With r²SCAN with HSE06's shift, we obtain for amorphous Si34Ge30S36 (remark: a learned potential made the glass) a refractive index at 1550 nm of 3.078.